First-principles data

compound & system & method & remark & areal density of N(film)–Hf(electrode) contacts [per nm²] & minimum d(N–Hf) across the interface (film N, electrode Hf) [Å] & average contact length d_avg from nitrogen in the film to hafnium in the electrode [Å] & areal density of Al(film)–Hf(electrode) contacts [per nm²] & minimum d(Al–Hf) across the interface (film Al, electrode Hf) [Å] & average contact length d_avg from aluminum in the film to hafnium in the electrode [Å] \\
\hline
(0001)-oriented wurtzite Al0.75Y0.25N between short-circuited hafnium-terminated HfN(111) electrodes & 8 cation layers thick, ordered alloy with zigzag minority-cation chains, rock-salt HfN strained to match the film, abrupt single-domain model, interface with the polarization pointing away from it & r2SCAN+rVV10 & not checked against measurements & 10.7 & 2.07 & 2.10 & 24.2 & 3.17 & 3.25 \\